| Crystal | System | Theory | Remark | Initial-state energy vs. neutral site plus a gas-phase H atom [eV] |
|---|---|---|---|---|
| O-vacancy center near the dielectric/semiconductor interface of HfO2/SiO2/s-Si0.75Ge0.25(001) (strained to Si) | 2.6 Å into the amorphous SiO2 from interface 1, the upper (001) face of Si0.75Ge0.25 against SiO2, total charge 0, reaction: among the atoms of Si-Si + a free H atom, a step that breaks Si-H and forms Si-Si and Si-H | HSE06 | one path at one site in one model; the start was held apart, and is no minimum; not checked against measurements | -0.44 |
| V_O near the SiO2/4H-SiC interface, polar (0001) and (000-1) faces | 5.2 Å into the amorphous SiO2 from interface 1, the Si face, (0001), of 4H-SiC against SiO2, total charge 0, reaction: Si-Si + a free H atom → Si• + H-Si, or a bridge of H | r²SCAN+rVV10 | one path at one site in one model; the start is hardly a minimum; not checked against measurements | -0.14 |